DFT results

- Rb2Sn2O3 in R-3m, Bi substituting for Sn, 25% Bi: r²SCAN theoretical widest gap in the density of states around EF 0.757 eV, theoretical ε(lowest unoccupied) − ε(highest occupied) 0.000 eV
- Mg2AuGa2 in C2/m, Hg substituting for Au, 1 in 6: HSE (remark: doubtful: it includes the strain energy of another functional's geometry) substitution energy E_sub 0.96 eV
- Ni3Sn2Sb2 in Cm, #8, (010) slab, 8.1 Å slab: HSE theoretical electronic band gap 0.00 eV
- CaZnAs in C2/m, #12, (100) slab, 9.8 Å slab: GGA-PBEsol vacuum work function 3.26 eV
- Ba3Sr2Ca in Pm, #6: r²SCAN near-Fermi-level density of states (DOS, window half-width ≈ 0.4 eV) 1.578 states/eV per atom, Γ-point frequency of the computational cell's topmost phonon branch 102.1 1/cm, energy of mixing ΔE_mix (reference states: Ba5Ca and Sr5Ca, both in space group P-62m) 2.360 meV/atom
- Nb in Im-3m, As substituting for Nb, 12.5% As: r²SCAN near-Fermi-level density of states (DOS, window half-width ≈ 0.4 eV) 0.635 states/eV per atom
- TiRu2Ni in P4/mmm, #123: PBEsol+DMFT largest screened d-shell local moment in the paramagnetic phase 0.122 μB, max. instantaneous d moment 1.575 μB, effective mass enhancement 1.229
- NaGeBiTe3 in P3m1, #156, (11-20) slab, 4.3 Å slab: r²SCAN surface energy 0.19 J/m²
- InMnI3, (110) film, about 8 Å thick (on the ordered crystal's own axes): HSE12 (remark: not the ground state) theoretical electronic band gap 3.23 eV
- Cd2OSe in I-42d, (110) surface, 7.9 Å film: vdW-DF3-opt2 ionisation energy 5.72 eV
- HgMgTe2 in R3m, #160, (11-20) slab, 9.2 Å slab: WC electron affinity χ 3.89 eV
- Rb2CoF4 in I4/mmm, #139, (001) slab, 13.7 Å slab: BLYP near-Fermi-level density of states (DOS, window half-width ≈ 0.2 eV) 0.798 states/eV per atom, spin polarization around the Fermi energy -100 %, maximum site-projected spin moment 2.638 μB
- beryllium selenide in P-3m1, #164, S on the Se site (S_Se), 1 out of 18: HSE06+D3(BJ) theoretical widest gap in the density of states around EF 3.826 eV, theoretical ε(lowest unoccupied) − ε(highest occupied) 3.826 eV; vs measured: undoped BeSe (F-43m): band gap = 4.2 eV
- BaMnGa2Ge in P2/m, #10, In on the Ga site (In_Ga), 1 out of 12: r²SCAN+SOC substitution energy E_sub 0.39 eV
- PdNb2Se6 in C2/m, #12: r²SCAN near-Fermi-level density of states (DOS, window half-width ≈ 0.4 eV) 0.186 states/eV per atom
- Co3Si2 in C2/m: r²SCAN near-Fermi-level density of states (DOS, window half-width ≈ 0.4 eV) 0.409 states/eV per atom
- WVO4 in Pmn2_1, #31: MVS magnetic moment 0.36 μ_B/atom
- Ag5Cu3 in Pmm2, Au substituting for Cu (site 2 of 2), 1 in 12: HSE near-Fermi-level density of states (DOS, window half-width ≈ 0.4 eV) 0.228 states/eV per atom
- TlGaF6 in R-3, #148, Hg on the Tl site (Hg_Tl), 1 out of 4: HSE substitution energy E_sub 4.08 eV
- Pd5Ni in P4/mmm, #123, (110) slab, 3.8 Å slab: BEEF-vdW magnetic moment 0.40 μ_B/atom
- CsMgTlTe2 in C2/m, (010) surface, 4.7 Å film: HSE ionisation energy 4.32 eV
- 2H-silicon carbide, Se on the C site (Se_C), 1 out of 36: Hartree-Fock maximum site-projected spin moment 0.068 μB
- ScMo2Al3In in Fmm2, #42: MACE-MPA-0 (machine-learned potential) VRH shear modulus G 60.24 GPa, E_Hill 155.4 GPa, Γ-point frequency of the computational cell's topmost phonon branch 286.9 1/cm, energy of mixing ΔE_mix (reference states: ScMo2Al4 and ScMo2In4, both in space group I4/mmm) 15.61 meV/atom, Hill-averaged Poisson ratio 0.290, speed of sound (longitudinal, polycrystalline) 5.912 km/s
- CdInAsS in R3m, #160, (11-20) slab, 10.6 Å slab: DFT-LDA electron affinity χ 4.61 eV
- HfRuSb in F-43m, #216, (110) slab, 17.7 Å slab: DFT-LDA vacuum work function 4.35 eV
- SrAg2Al2 in I4/mmm, #139, (100) slab, 6.5 Å slab: SCAN+rVV10 vacuum work function 3.44 eV
- MgSc2Br6 in C2/m, #12, atomically thin sheet, 3 layers thick: rVV10 cleavage energy 0.29 J/m²
- Ba2ZrFeO6 in Fm-3m, #225, Rb on the Ba site (Rb_Ba), 1 out of 6: r²SCAN (remark: doubtful: the cells may be in different spin or electronic states, so their differences needn't come from the stated change) near-Fermi-level density of states (DOS, window half-width ≈ 0.4 eV) 0.256 states/eV per atom, spin polarization around the Fermi energy -87.71 %, net magnetic moment of the simulation cell (spin only) 7 μB, maximum site-projected spin moment 2.008 μB
- InGa3Al2P6 in Pmm2, #25: GGA-PBEsol compression modulus 82 GPa
- L21 MnCo2Sn, Ag on the Mn site (Ag_Mn), doped with 12.5% silver: optB88-vdW near-Fermi-level density of states (DOS, window half-width ≈ 0.4 eV) 0.573 states/eV per atom, spin polarization around the Fermi energy 24.33 %, net magnetic moment of the simulation cell (spin only) 35.27 μB, maximum site-projected spin moment 3.117 μB
- polonium in Pm-3m, #221, (111) slab, 11.4 Å slab: SOGGA (remark: doubtful) near-Fermi-level density of states (DOS, window half-width ≈ 0.2 eV) 0.834 states/eV per atom
- Nb4Co5Sb5 in I-4, #82, Ti on the Nb site (Ti_Nb), 1 out of 8: B3PW91 (remark: doubtful: the moment doesn't fit the electron count, so bands are partly filled on this k-mesh) theoretical widest gap in the density of states around EF 1.381 eV, theoretical ε(lowest unoccupied) − ε(highest occupied) 0.000 eV, net magnetic moment of the simulation cell (spin only) 0.501 μB, maximum site-projected spin moment 0.080 μB